First-principles data

HfO2 (space group Pca21), In on Hf's site, net spin 1 μB at charge 0 and 0 μB at charge -1; r2SCAN (remark: the same atoms are lower as another defect; the host itself traps this carrier about as well; this method missed its lab check); ε(0/-) − Ev: 0.03 eV; Ec − ε(0/-): 4.90 eV